DFT results

With PBEsol molecular dynamics, we obtain for one impact of a neutral 8 eV He atom on adsorbate-free W(100) (normal incidence, impact line 1.87 Å from a top W atom and 0.60 Å from another W atom 1.5 Å below the top, slab at 0 K) (remark: not checked against measurements; the slab relaxed to another structure in this functional; one trajectory, not a mean) a largest depth attained by He along the inward normal from the uppermost host atom (negative above it) of 0.31 Å and a highest recoil energy among substrate atoms of 0.48 eV.